rev-vdW-DF2 predicts that acac dissociation from adsorbed Al(acac)(CH3)2 to Al(CH3)2* + acac* on Ni(111) (acac: acetylacetonate) (remark: DFT didn't follow the whole path) has a Al-O distance in the transition state (breaking bond) of 2.65 Å, a magnitude of the transition state's imaginary frequency (rigid slab) of 92 cm-1, a net Bader charge on the adsorbate in the transition state of -0.16 e and a zero-point correction to the forward barrier of -0.04 eV.

ωB97M-V//ωB97X-D3(BJ) gives the gas-phase dissociation Co(CO)2(NO)(PMe3)⁺ → Co(CO)(NO)(PMe3) + CO⁺ (remark: not checked against measurements; spin-contaminated) a dissociation energy at 0 K of 8.75 eV.

HSE06 on r2SCAN+rVV10 geometries predicts that tetragonal (P42/nmc) ZrO2 with Zn on 3.12% of the cation sites and compensating vacancies on 1.56% of the O sites (clamped to the polar phase's (001) plane at 0% biaxial strain, in its own lowest orientation, one quasi-random Zr31ZnO63 cell) (remark: not checked against measurements) has a calculated band gap (counting any defect levels) of 5.55 eV.

PBEsol on r2SCAN geometries predicts that substitutional Mn on the Al site in AlRh (Pm-3m) (remark: not checked against measurements) has a solution energy (against bulk Mn and bulk Al) of 1.57 eV.

rev-vdW-DF2//r2SCAN+rVV10 gives the reaction Si2H6(g) → Si2H5* + H* (dissociative adsorption; Si2H5 goes to the Ge atom and H to the B atom) at the two atoms of one dimer (bare Ge and bare B) on clean Ge(001)-2×1 (2.56 nm² cell) (remark: r2SCAN+rVV10 missed its lab check on barriers; a barrierless path may exist; one fragment hasn't reached its own site) an activation barrier (from the adsorbed state) of 0.19 eV, a transition-state energy (relative to the separated reactants) of -0.22 eV and an overall barrier (largest rise from any state to a later one) of 0.19 eV.

DD-PBE0 on HSE06 geometries predicts that C on P's site next to Cd on In's site in zinc-blende InP (F-43m) (charge -1, spin 1/2, about C3v symmetry, nucleus: P with 3 In at 2.53 to 2.55 Å and 1 Cd at 2.56 Å, 4.3 Å from the atom with the most spin, mean of 3 alike) has a net spin on the atom (in its Voronoi cell) of 0.025 electrons.

PBEsol ΔSCF on r2SCAN geometries predicts that Si on C's site next to Ti on Si's site in 4H-SiC (P63mc) (4H polytype, charge 0, on the C site with 4 Si at 1.89 Å and the Si site with 4 C at 1.88 to 1.89 Å, atom: C with 3 Si at 1.85 to 1.87 Å and 1 Ti at 2.00 Å, 2.0 Å from the defect) (remark: such values missed their lab check) has a core-level C 1s binding-energy shift (relative to the same site in the perfect crystal) of -0.58 eV and a core-level C 1s binding-energy shift (relative to the mean over C's sites in the perfect crystal) of -0.61 eV.

r2SCAN gives a complex of substitutional Si on the As site and Li at an interstitial site in ZB GaAs (charge state 0, C_3v symmetry) a bond length Li-Si (at the defect, 64-site cell, one k-point) of 2.475 Å, a mean distance from Si to 4 Ga neighbours (for the defect's Si, 64-site cell, one k-point) of 2.402 Å and a net spin moment of 0 μB.

r2SCAN gives an O atom (bonded to 1 In and 2 Zn; 3.32 Å from the defect) at interstitial H (charge +1; as a hydroxyl; nearest metals Ga at 2.7 Å, Ga at 2.7 Å, In at 2.8 Å, In at 2.8 Å and In at 3.0 Å) in a-InGaZnO (In:Ga:Zn = 4:1:1) (remark: not checked against measurements; a learned potential made the glass; without the cell's charged background, about 0.2 eV higher per unit of positive charge; with the core hole its sign may differ) an initial-state O 1s binding-energy shift (relative to its element's mean in the defect-free film) of -0.40 eV and an initial-state O 1s binding-energy shift (relative to the same atom without the defect) of 0.25 eV.

r2SCAN+rVV10//rev-vdW-DF2 gives CH2OH coadsorbed with EtCp on Ru(10-15) (EtCp preadsorbed at 1.8 nm⁻²) (cell cross-section 1.69 nm^2) (remark: the same calculation in rev-vdW-DF2 missed its lab check on clean surfaces) a formation energy (against CH4(g), H2O(g) and H2(g)) of 0.67 eV.

r2SCAN gives an In atom dissolved interstitially in amorphous HfO2 (q = +1, midgap Fermi level, mean over the most stable site in each supercell) (remark: not checked against measurements; a learned potential made the glass) a solution energy (against bulk In) of 1.06 eV and a solution energy (against a free In atom) of -1.34 eV.

HSE06 on r2SCAN geometries gives a Zn atom (bonded to 4 O; 3.82 Å from the defect) at an O vacancy holding one H (charge -1; as H on metal; the missing O was bonded to 3 Ga; nearest metals Ga at 1.6 Å, Ga at 1.7 Å, Ga at 2.2 Å, Zn at 3.3 Å and Ga at 3.5 Å) in a-GaZnO (Ga:Zn = 2:1) (remark: such values missed their lab check; a learned potential made the glass; metals trap two of the electrons) a quadrupole coupling C_Q of ⁶⁷Zn of -9.3 MHz.

ωB97X-D3(BJ) gives the addition reaction WOCl4 + HCOOH → W(HCOO)(OH)Cl4 in the gas phase a Hirshfeld charge on the W in the product of 0.69 e.

HSE06 predicts that K atom adsorbed on the surface of a freestanding 1T-SnSe2 monolayer (remark: depends on the cell's size; not checked against measurements) has a binding energy of the free neutral atom to the sheet (positive if bound) of 2.63 eV.

r2SCAN predicts that substitutional Rh on the Ga site in ordered Ga0.75Al0.25P (P-43m) (ordered phase of the alloy) has a distance from the Rh atom to its nearest neighbour, P (charge +2) of 2.28 Å, a displacement of the Rh atom from the lattice site (charge +2) of 0.02 Å, a distance from the Rh atom to its nearest neighbour, P (charge +1) of 2.30 Å, a displacement of the Rh atom from the lattice site (charge +1) of 0.09 Å, a distance from the Rh atom to its nearest neighbour, P (charge -2) of 2.30 Å and a displacement of the Rh atom from the lattice site (charge -2) of 0.18 Å.

PBEsol on r2SCAN geometries gives vacancy-mediated Ti diffusion in HfB2 (P6/mmm) (substitutional on the Hf site, paired with a Hf vacancy, chemical potentials limited by the elemental phases or spontaneous vacancy formation, competing compounds neglected) (remark: the same calculation in r2SCAN missed its lab check; may not be converged with the cell's size; diffusion in real samples may be far faster) an activation energy of diffusion with equilibrium vacancies (Hf-rich) of 11.51 eV and an activation energy of diffusion with equilibrium vacancies (B-rich) of 8.28 eV.

rev-vdW-DF2 gives SiHI2 on Si-terminated CoSi2(111) pre-covered with 3.4 EtCp nm⁻² (cell cross-section 1.49 nm^2) (remark: this method missed its lab check on clean surfaces; the layer has a lower arrangement that the search missed) a formation energy (against HI(g), SiH4(g) and H2(g)) of -1.68 eV.

r2SCAN gives substitutional Rh on the Hf site in ordered Hf0.5Zr0.5O2 (Pc) (N↑ − N↓ equivalent to 1 μB at q = -4 and 0 μB at q = -5, higher-lying local minimum at q = -5) (remark: it has rearranged away from the named sites; one charge is never the lowest (negative U); this method missed its lab check) a transition level above valence band (-4/-5) of 4.21 eV and a transition level below conduction band (-4/-5) of 0.25 eV.

harmonic transition-state theory on r2SCAN+rVV10//rev-vdW-DF2 predicts that decomposition of Al(C2H5)(CH3)* to Al(CH3)* + C2H5* on D0₂₃-structured (I4/mmm) ZrAl3(110) with Al termination (remark: the same calculation in rev-vdW-DF2 missed its lab check on barriers) has a log10 of the forward rate constant in s⁻¹ (200 °C) of 13.0, a log10 of the forward rate constant in s⁻¹ (300 °C) of 13.0, a log10 of the forward rate constant in s⁻¹ (400 °C) of 12.9 and a log10 of the backward rate constant in s⁻¹ (300 °C, per site at unit coverages) of 10.4.

binary-encounter-Bethe (BEB) theory on Hartree-Fock orbitals with an ωB97M-V threshold predicts that gaseous Rh(iPr-amd) (name: (N,N'-diisopropylacetamidinato)rhodium) (remark: not checked against measurements; a ground state's spin is unsure; spin-contaminated) has a total electron-impact ionization cross section at 8 eV of 0.459 Å², a total electron-impact ionization cross section at 10 eV of 1.39 Å², a total electron-impact ionization cross section at 12 eV of 2.63 Å² and a total electron-impact ionization cross section at 15 eV of 5.51 Å².

transition-state theory on r2SCAN+rVV10 gives the reaction In-O + NH3 → In-NH2 + H-O of one molecule with one In-O bond in InGaZnO4 glass (one 2.09 Å bond, chosen for its low-lying saddle point, between the attacked In (bonded to 5 O) and the leaving O (bonded to 1 Zn and 2 In, at 93° and 132° to the bond)) (remark: not checked against measurements; a learned potential made the glass; other bonds change too; may be several orders of magnitude too high; the search is unsure in glasses with a metal; rough, as the saddle's unstable mode wasn't resolved; a higher saddle may lie on the way; no tunnelling or back reaction) a log10 of the rate constant in s⁻¹ (once the molecule is beside the bond, 25 °C) of 2.2.

PBEsol on r2SCAN+rVV10 geometries predicts that a shorted capacitor of polar (Pca21) HfO2 (111) between Ru(0001) electrodes (6 cation planes thick, hcp Ru strained to fit the film, abrupt single-domain model, polarization counted from cubic fluorite, with 1/2 F added for each outermost cation at its top interface, polarized toward the top interface) (remark: not checked against measurements) has an out-of-plane electric field in the film (negative if it opposes the polarization) of 0.5 MV/cm.

rev-vdW-DF2 gives dissociation of adsorbed Al(C2H5)Cl2 into adsorbed AlCl2 and C2H5 on Al/Cu-terminated η2-CuAl(001) (axis setting b < c < a) (remark: this method missed its lab check) an activation barrier from the adsorbed reactant of 0.62 eV and an energy of the transition state relative to the gas-phase reactant of -1.52 eV.

r2SCAN+rVV10 gives a short-circuited Pt(001)/BaTiO3(001)/Pt(001) capacitor with a tetragonal P4mm film (17 cation planes thick, ending in TiO2, fcc Pt strained to fit the film, abrupt single-domain model, with Hf in place of all the outermost cations at its top interface, polarized toward the top interface, reached by spontaneous reversal from the opposite polarity, at the interface that the polarization points away from) (remark: not checked against measurements) a distance from the film's outermost cations to the electrode's first plane of 2.17 Å, a buckling of the electrode's first plane of 0.00 Å, a Bader charge of the nearer half of the electrode of 0.53 e/nm², a mean Bader charge of the film's outermost O of -1.14 e and a greatest height of the film's O beyond its outermost cations of 0.06 Å.